With rev-vdW-DF2, we obtain for SiHF3 on the silicon-terminated (021) surface of C49-phase TiSi2 (lattice parameters a < c < b) a ΔE_ZPE upon adsorption of 0.02 eV, a q_Bader(ads) of -0.04 e, a ΔΦ (after minus before adsorption) at one adsorbate per 1.36 nm² of 0.12 eV and a highest harmonic vibrational frequency of the adsorbate of 2292 1/cm.